Simulation summary

| crystal | case | method | remark | quadrupole coupling C_Q of ¹¹⁵In [MHz] |
|---|---|---|---|---|
| amorphous 3:1:1 indium-gallium-zinc oxide | In atom (bonded to 5 O at 2.10 to 2.26 Å), melt-quench model no. 7, without defects | r2SCAN with semicore states | such values missed their lab check, which had only other elements; a learned potential made the glass | -276 |
| amorphous oxide of In and Ga in the atomic ratio 2:1 | In atom (bonded to 6 O; 2.54 Å from the defect) at interstitial H (charge +1; as a hydroxyl; nearest metals In at 2.5 Å, In at 2.5 Å, In at 2.6 Å, In at 2.9 Å and Ga at 3.0 Å) | LAK on r2SCAN geometries | such values missed their lab check, which had only other elements; a learned potential made the glass | -158 |
| amorphous In-Zn oxide (In:Zn = 2:1) | In atom (bonded to 5 O; to 4 O without the defect; 3.18 Å from the defect) at an O vacancy (charge +2; the missing O was bonded to 3 In; nearest metals In at 2.4 Å, In at 2.5 Å, Zn at 2.8 Å, In at 3.2 Å and In at 3.4 Å) | LAK on r2SCAN geometries | such values missed their lab check, which had only other elements; a learned potential made the glass | 286 |
| amorphous oxide of In and Ga in the atomic ratio 1:1 | In atom (bonded to 5 O; 3.35 Å from the defect) at an O vacancy with one H 3.7 Å away (charge -1; as H on metal; the missing O was bonded to 1 In and 2 Ga; the metals nearest to the vacant site are In at 1.5 Å, In at 2.0 Å, In at 2.4 Å, In at 3.3 Å and Ga at 3.3 Å) | LAK on r2SCAN geometries | such values missed their lab check, which had only other elements; a learned potential made the glass; it may ionize in a larger cell; metals trap two of the electrons, and in HSE06 such forms are almost never as stable as charge +1 | -96 |
| amorphous oxide of In and Zn in the atomic ratio 5:1 | In atom (bonded to 6 O at 2.09 to 2.26 Å), melt-quench model no. 3, without defects | LAK on r2SCAN geometries | such values missed their lab check, which had only other elements; a learned potential made the glass | -225 |
| amorphous oxide of In and Ga in the atomic ratio 3:1 | In atom (bonded to 6 O at 2.08 to 2.35 Å), melt-quench model no. 5, without defects | LAK on r2SCAN geometries | such values missed their lab check, which had only other elements; a learned potential made the glass | -170 |